With G0W0@ωB97X-D3(BJ)//ωB97X-D3(BJ), we obtain for gaseous Mo(iPrCp)2H2 (name: dihydridobis(isopropylcyclopentadienyl)molybdenum) (remark: not checked against measurements) a binding energy of occupied level 13 (counted from the highest, with levels of like energy grouped) of 13.2 eV, a binding energy of occupied level 14 (counted from the highest, with levels of like energy grouped) of 13.4 eV, a binding energy of occupied level 15 (counted from the highest, with levels of like energy grouped) of 13.7 eV, a binding energy of occupied level 16 (counted from the highest, with levels of like energy grouped) of 13.7 eV, a binding energy of occupied level 17 (counted from the highest, with levels of like energy grouped) of 14.2 eV and a binding energy of occupied level 18 (counted from the highest, with levels of like energy grouped) of 14.6 eV.
Calculations on C on Al's site next to Hf on Al's site in alpha-Al2O3 (R-3c) (charge +1, spin 1/2, about C3 symmetry, nucleus: O with 2 Al at 1.77 to 1.80 Å and 1 Hf at 1.99 Å, 2.65 Å from the atom with the most spin, mean of 3 alike) with HSE06 hybrid DFT (remark: this charge is never the stable one) yield an isotropic ¹⁷O hyperfine coupling a of -6.78 MHz, an axial ¹⁷O hyperfine coupling b (A∥ = a + 2b) of -3.05 MHz, a quadrupole coupling eQVzz/h of ¹⁷O of -2.98 MHz, a field-gradient asymmetry η of 0.49, a net spin on the atom (in its Voronoi cell) of 0.019 electrons and a net s spin on the atom (in its PAW sphere) of 0.001 electrons.
Calculations on dissolved V in Os (P63/mmc) with optB86b-vdW on r2SCAN geometries (remark: the same calculation in r2SCAN missed its lab check on differences between solutes) yield an equilibrium activation energy of diffusion by vacancies, from its most stable site of 6.34 eV.
With r2SCAN meta-GGA, we obtain for an O atom (bonded to 2 In and 2 Zn; 3.27 Å from the defect) at an O vacancy (charge 0; the missing O was bonded to 3 In and 1 Zn; nearest metals Zn at 1.9 Å, In at 1.9 Å, In at 2.1 Å, In at 2.3 Å and Ga at 3.3 Å) in non-crystalline In–Ga–Zn oxide with [In]:[Ga]:[Zn] = 2:1:3 (remark: such values missed their lab check; a learned potential made the glass) a quadrupole coupling C_Q of ¹⁷O of 1.08 MHz and a field-gradient asymmetry η of 0.70.